Q: What does r2SCANh give for monoclinic Zn2ZrSn3O10 (Cm, No. 8)?
A: The computed energy gap is 3.3 eV.

Task: estimate the WC result for the (010) surface of LaSb2 (P21/c) (14.5 Å film).
Answer: computed energy gap 0.0 eV
In the lab, bulk LaSb2 (Cmce) shows a band gap of 0 eV (a metal, no gap).

Q: What does HSE06 give for a (100)-oriented tetragonal TaCoNi2 surface (I-4m2, No. 119) (7.2 Å thick layer)?
A: The computed energy gap is 0.0 eV.

Q: What does PBEsol give for a (0001) film of Ag3Cu (about 9 Å thick)?
A: The computed energy gap is 0.0 eV.

Q: What does LDA give for monoclinic Ti4PbSiN2 (P2/m, No. 10)?
A: The computed energy gap is 0.0 eV.

Task: estimate the mBJ result for monoclinic Lu3ScH4O4Se4 (Cm, No. 8).
Answer: computed energy gap 2.8 eV

Task: estimate the HSE06 result for the (110) surface of Ba4SiCl4 (C2/m) (13.2 Å film).
Answer: computed energy gap 1.0 eV

Task: estimate the r2SCAN result for a (11-20)-oriented trigonal HfZr2TiN4 surface (P3m1, No. 156) (7.7 Å thick layer).
Answer: computed energy gap 0.0 eV

Task: estimate the HSE06+D3 result for a sheet of monoclinic ScTaS4 (P2/m, No. 10) (1 layer thick).
Answer: computed energy gap 0.8 eV

Task: estimate the HSEsol result for the (110) surface of Sc3Zn2In (P4/mmm) (11.7 Å film).
Answer: computed energy gap 0.0 eV

Q: What does HISS give for a (010)-oriented monoclinic CoPt2Ni3 surface (Cm, No. 8) (5.3 Å thick layer)?
A: The computed energy gap is 0.0 eV.

Q: What does r2SCAN give for a (110)-oriented cubic CaYIr surface (F-43m, No. 216) (21.4 Å thick layer)?
A: The computed energy gap is 0.0 eV.